First-principles data

formula & space group & system & lab value & functional & remark & surface formation energy [J/m2] \\
\hline
(11-20)-oriented wurtzite CdO surface & - & - & CdO (Fm-3m): mean surface energy = 0.5 J/m² (rough surface enthalpy from heat of dissolution of powder, heat of solution calorimetry) & r2SCAN & - & 0.96 \\
(100)-oriented ordered Mg0.5Cd0.5Se surface & Pna21 & - & - & r²SCAN+rVV10 & - & 0.51 \\
CuAu-ordered Ga2SbAs & P-4m2 & (100) surface & - & r2SCAN & - & 0.59 \\
(0001)-oriented Ac3Pt8Au surface & R3m & - & - & r2SCAN & - & 1.07 \\
(10-2)-oriented Sb3AsTe6 surface & P21/m & - & - & r²SCAN+rVV10 & - & 0.18 \\
(201)-oriented Zr12AgAl3 surface & P4/mmm & - & - & r2SCAN & - & 1.83 \\
LaIr2O6 & P-31m & (0001) surface & - & r2SCAN & may be polar & 1.09 \\
(30-31)-oriented Mn3Sn2Ge surface & P6/mmm & - & - & r2SCAN & - & 0.93 \\
(001)-oriented Co(C6H6O2N4S)2(NO3)2 surface & P-1 & - & - & r2SCAN & - & 0.06 \\
Cu2InGaS4 & I-4 & (112) surface & - & r2SCAN & may be polar & 0.68 \\
(02-21)-oriented Sc2Cu17 surface & R-3m & - & - & r2SCAN & - & 1.62 \\
(021)-oriented Mn3Zn11 surface & Immm & - & - & r2SCAN & - & 1.08 \\
In5Bi2Te & Cm & (11-2) surface & - & r²SCAN+rVV10 & - & 0.48 \\
(0001)-oriented ε-InSe surface & - & - & - & r²SCAN+rVV10 & - & 0.13 \\
Cs2TeO4 & Pnma & (001) surface & - & r2SCAN & - & 0.20 \\
(100)-oriented Ca2Al3O6F surface & P-1 & - & - & r²SCAN+rVV10 & perhaps lowered by a distortion & 1.02 \\
(30-32)-oriented ScHf3Zr2 surface & P-62m & - & - & r2SCAN & - & 2.01 \\
Y3InO6 & R-3 & (12-32) surface & - & r2SCAN & - & 1.47 \\
(100)-oriented In4Te surface & I4/m & - & - & r²SCAN+rVV10 & perhaps lowered by a distortion & 0.44 \\
(100)-oriented TcCo2In4 surface & P4/mmm & - & - & r2SCAN & - & 1.19 \\
(10-11)-oriented Na2Sr2Ag15 surface & R-3m & - & - & r2SCAN & - & 0.73 \\
(112)-oriented MnVO4 surface & Cmcm & - & - & r2SCAN & - & 0.52 \\
BaTiSi3O9 & P-6c2 & (11-20) surface & - & r2SCAN & - & 1.54 \\
(100)-oriented Ba2PdGa7 surface & P4mm & - & - & r2SCAN & - & 0.79 \\